Q: What does rVV10 give for TaMoTe4 (P2/m)?
A: The E_f is -0.1 eV/atom.

In experiments on SiC (3C, F-43m), the formation enthalpy is -62.7 kJ/mol (298 K).
Q: What does DFT (r2SCAN) give for silicon carbide (P63/mmc)?
A: The E_f is 0.5 eV/atom.

In experiments on NiTe (P63/mmc), the formation enthalpy is -8.52 kcal/mol (NiAs type, 298 K).
Task: estimate the DFT (PBEsol) result for NiAs-type nickel(II) telluride (P63/mmc) (remark: doubtful).
Answer: E_f -0.2 eV/atom

Task: estimate the PET-OMat-S (machine-learned potential) result for TlSbSeTe (Pmm2) (remark: doubtful: it includes the strain energy of another functional's geometry).
Answer: E_f -0.2 eV/atom

Q: What does DFT (LDA) give for V6SbN2 (P312)?
A: The E_f is -0.4 eV/atom.

Task: estimate the DFT (PBEsol) result for CaCdSn (P-62m).
Answer: E_f -0.6 eV/atom

Q: What does DFT (PBEsol) give for an ultrathin sheet of ZrSeTe (remark: doubtful: it includes the strain energy of another functional's geometry)?
A: The E_f is -1.0 eV/atom.

Q: What does DFT (PBEsol) give for Mn3Co3GaSi (P4mm)?
A: The E_f is -0.2 eV/atom.